{"compound": "Tl2TcCl6", "space_group": "#225", "method": "MS-PBEl", "density of states N(E) averaged over approximately EF ± 0.4 eV [states/eV per atom]": 0.839}
{"compound": "Ta2NbMoB4", "space_group": "#38", "method": "r²SCAN", "density of states N(E) averaged over approximately EF ± 0.4 eV [states/eV per atom]": 0.301}
{"compound": "Sr3Ta2TiO9", "space_group": "P-3m1", "system": "neutral O vacancy (next to 1 Ta and 1 Ti), 30-atom cell", "method": "vdW-DF-cx", "density of states N(E) averaged over approximately EF ± 0.4 eV [states/eV per atom]": 0.300}
{"compound": "CrB-type yttrium monosilicide", "system": "In atom occupying a Si lattice site (InSi), 1 in 16", "method": "DFT-LDA", "density of states N(E) averaged over approximately EF ± 0.4 eV [states/eV per atom]": 0.571}
{"compound": "CuMn2GeO6", "space_group": "#146", "method": "GGA-PBEsol", "density of states N(E) averaged over approximately EF ± 0.4 eV [states/eV per atom]": 0.430, "near-EF spin polarization [%]": 62.30, "maximum spin magnetic moment on a single atom [μB]": 3.144}
{"compound": "BaSrAu4", "space_group": "#191", "system": "neutral vacant Sr site (VSr), 24-atom cell", "method": "rMS-RPBEl", "density of states N(E) averaged over approximately EF ± 0.4 eV [states/eV per atom]": 0.274}
{"compound": "Ba8Pd3Cu", "space_group": "#166", "method": "HSE", "density of states N(E) averaged over approximately EF ± 0.4 eV [states/eV per atom]": 0.659}
{"compound": "indium(I) selenide", "space_group": "#194", "system": "Pb atom occupying an In lattice site (PbIn), 1 in 16", "method": "GGA-PBEsol", "density of states N(E) averaged over approximately EF ± 0.4 eV [states/eV per atom]": 0.378}
{"compound": "W16Ge4GaSi27", "space_group": "#107", "method": "r²SCAN", "density of states N(E) averaged over approximately EF ± 0.4 eV [states/eV per atom]": 0.159}
{"compound": "Zr3Co8In", "space_group": "P3m1", "system": "Fe substituting for Co (site 2 of 4), 1 in 24", "method": "r²SCAN", "density of states N(E) averaged over approximately EF ± 0.4 eV [states/eV per atom]": 0.971, "near-EF spin polarization [%]": -42.75, "net spin magnetisation per cell [μB]": 32.71, "maximum spin magnetic moment on a single atom [μB]": 2.840}
{"compound": "Co2Pd7Ni5", "space_group": "#156", "method": "HSE", "remark": "doubtful: the cell isn't fully relaxed", "density of states N(E) averaged over approximately EF ± 0.4 eV [states/eV per atom]": 0.532, "near-EF spin polarization [%]": -52.48, "maximum spin magnetic moment on a single atom [μB]": 2.148}
{"compound": "Au12CuIn3", "space_group": "#38", "system": "neutral interstitial N (N(i)), 32-atom cell", "method": "r²SCAN+D3(BJ)-ATM", "density of states N(E) averaged over approximately EF ± 0.4 eV [states/eV per atom]": 0.289}